When unstrained GeSb2Te4 (stable, layered, R-3m) is measured, the density is 6.467 g/cm³ (calculated from lattice parameters). At the rev-vdW-DF2 level, rhombohedral GST124 (R3m) (biaxial ε_∥ = +1.5%, (0001) plane) shows a lattice parameter along the a axis of 4.343 angstrom, a c-axis lattice parameter of 40.61 angstrom, a crystal density of 6.206 g cm⁻³, a ⟨d_NN⟩ of 3.007 angstrom, a d_min(Sb–first shell) of 3.026 angstrom and a distance from Sb to its farthest first-shell neighbor of 3.221 angstrom.
According to DFT-PBEsol, trigonal Ni4Co3Ge4 (P3m1) (biaxial ε_∥ = +1%, (11-20) plane) has a lattice parameter along the a axis of 3.940 angstrom, a c-axis lattice parameter of 9.913 angstrom, a crystal density of 8.835 g cm⁻³, a ⟨d_NN⟩ of 2.344 angstrom, a d_min(Co–first shell) of 2.259 angstrom and a distance from Co to its farthest first-shell neighbor of 2.615 angstrom.
At the DFT-PBEsol level, tetragonal Sn2Pb3O7 (I4/mmm) (P = 5 GPa) shows a lattice parameter along the a axis of 4.032 angstrom, a c-axis lattice parameter of 20.60 angstrom, a crystal density of 9.627 g cm⁻³, a ⟨d_NN⟩ of 2.146 angstrom, a d_min(O–first shell) of 2.017 angstrom and a distance from O to its farthest first-shell neighbor of 2.052 angstrom.
At the DFT-PBE level, orthorhombic bismuth antimonate (Cmmm) (P = 12 GPa) shows a lattice parameter along the a axis of 7.048 angstrom, a cell length b of 7.183 angstrom, a c-axis lattice parameter of 3.257 angstrom, a crystal density of 7.950 g cm⁻³, a ⟨d_NN⟩ of 2.036 angstrom and a d_min(O–first shell) of 1.935 angstrom.
At the r2SCAN+D3(BJ) level, monoclinic ordered MoSe1.75Te0.25 (Cm) (+2% [001] uniaxial strain) shows a lattice parameter along the a axis of 26.93 angstrom, a cell length b of 3.316 angstrom, a c-axis lattice parameter of 5.878 angstrom, a crystal density of 6.897 g cm⁻³, a ⟨d_NN⟩ of 2.544 angstrom and a d_min(Te–first shell) of 2.698 angstrom.
According to DFT-PBEsol, orthorhombic NiZrSi2 (Pmn2_1) (biaxial ε_∥ = +0.75%, (100) plane) has a lattice parameter along the a axis of 3.825 angstrom, a cell length b of 5.687 angstrom, a c-axis lattice parameter of 5.216 angstrom, a crystal density of 6.033 g cm⁻³, a ⟨d_NN⟩ of 2.444 angstrom and a d_min(Zr–first shell) of 2.709 angstrom.
According to DFT-PBEsol, LuYO3 (P3m1) (+2% biaxial strain in the (0001) plane) has a lattice parameter along the a axis of 3.655 angstrom, a c-axis lattice parameter of 5.588 angstrom, a crystal density of 8.011 g cm⁻³, a ⟨d_NN⟩ of 2.243 angstrom, a d_min(Lu–first shell) of 2.166 angstrom and a lattice strain Δd/d_0 of the (0001) planes of -2.235 %.
According to DFT-PBEsol, rhombohedral sodium bismuth sulfide (R-3m) has a lattice parameter along the a axis of 4.013 angstrom, a c-axis lattice parameter of 20.16 angstrom, a crystal density of 5.246 g cm⁻³, a ⟨d_NN⟩ of 2.841 angstrom, a d_min(Na–first shell) of 2.906 angstrom and a distance from Na to its farthest first-shell neighbor of 2.906 angstrom.